Within RPBE, a Fe₃Pt₁₃(010) slab (space group #38) is found to have an adsorption energy of H by RPBE of -0.48 eV.
RbK2ScV2O8 (space group P-3m1) was studied in r2SCAN+rVV10, averaged at 300 K, where its mean hole mass equals 2.92 mₑ.
The (0001) surface of Bi15Sc16TaS48 (space group R3) was studied in DFT (r2SCAN), where its surface energy equals 0.5 J/m².
AgCdInSe₃ (space group #8) was studied in HSE06 with spin-orbit coupling where it matters, at 300 K, where its density-of-states mass of the holes in HSE06 equals 1.19 mₑ.
a Co₁₄Pt(101) slab (space group #136) was studied in DFT (r2SCAN), where its surface energy equals 2.2 J/m².
Within DFT (r2SCAN), melilite-type Ba₂CoSi₂O₇ is found to have a density of 4.55 g/cm³, an energy above competing phases of 6 meV/atom and a cohesive energy of 6.06 eV/atom.
Ti₄ON (space group #109) was studied in DFT (r2SCAN), where its surface energy of the lowest termination of the easiest face equals 2.05 J/m².
Within r2SCAN+U, Cs₂CoO₃ (space group #63) is found to have a theoretical least direct gap of 1.79 eV.
a Cu₂SnSe₂S(110) slab (space group #9) was studied in r2SCAN+rVV10, where its surface energy equals 0.5 J/m².
LiCrTi₂N₄ (space group #74) was studied in DFT (r2SCAN), where its density equals 4.81 g/cm³, its energy above competing phases equals 39 meV/atom, its cohesive energy equals 5.59 eV/atom and its states at Fermi level equals 0.04 per eV per atom.
Within r2SCAN+rVV10, an Y₄PbS₂(131) slab (space group #63) is found to have a surface energy of 1.1 J/m².
CdAu₂GeTe₂Se₂ (space group #5) was studied in r2SCAN+rVV10, where its volume equals 28 Å³ per atom.
MnPt7Ge2 (space group I4/mmm) was studied in DFT (r2SCAN), where its net magnetic moment equals 0.0 μB per atom.
Within DFT (r2SCAN), Li₅SnP₃ (space group #15) is found to have a theoretical band gap of 0.1 eV.
Within DFT (r2SCAN), the (102) surface of CaAg2Bi2 (space group P4/nmm) is found to have a surface energy of 0.4 J/m².
Within DFT (PBEsol), Sc₂Co (space group #140) is found to have a density of 4.62 g/cm³, an energy above competing phases of 18 meV/atom and a states at Fermi level of 1.22 per eV per atom.
Within r2SCAN, with faces that a learned potential relaxed and DFT didn't, HfNiGa (space group P-62m) is found to have a formation energy of a 5 nm particle, from slabs that a learned potential relaxed and DFT didn't of -0.407 eV per atom.
a CoSbS(010) slab (space group #29) (spin polarization neglected) was studied in r2SCAN+rVV10, where its ionization potential equals 5.4 eV.
Within DFT (r2SCAN), a dilute solid solution of bromine in Ti₂GaC MAX phase is found to have a heat of solution of Br on C's site of 1.96 eV, a heat of solution of Br on C's site at saturation of 3.83 eV and a change of volume by one atom of Br on C's site of 12.8 Å³.
Substitutional tin on the tellurium site in ordered CdTe₀.₇₅Se₀.₂₅ (space group #25) was studied in r2SCAN+rVV10, against HSE06's band edges, where its defect's donor level, below the conduction-band bottom equals 1.00 eV, its defect's acceptor level, above the valence-band top equals 0.93 eV and its defect's deepest level, from the nearer band edge equals 0.46 eV.
an ordered Cd₀.₂₅Zn₀.₇₅Te(110) slab (space group #215) was studied in HSE06, as a correction to r2SCAN+rVV10, where its ionisation energy by HSE06 at the most stable face equals 5.64 eV and its electron affinity by HSE06 equals 3.48 eV.
Within DFT (r2SCAN), ThRhSn (space group #189) is found to have a shear modulus of 53 GPa and a Young's modulus of 139 GPa.
The (112) surface of RbHCl2 (space group I4/mcm) was studied in r2SCAN+rVV10 (remark: about 0.4 eV more on a face of like energy), where its semilocal electron affinity equals 0.84 eV and its semilocal ionisation energy equals 7.01 eV.
SrLaFeSnO₆ (space group #7) was studied in r2SCAN+U, where its formation energy equals -2.7 eV per atom.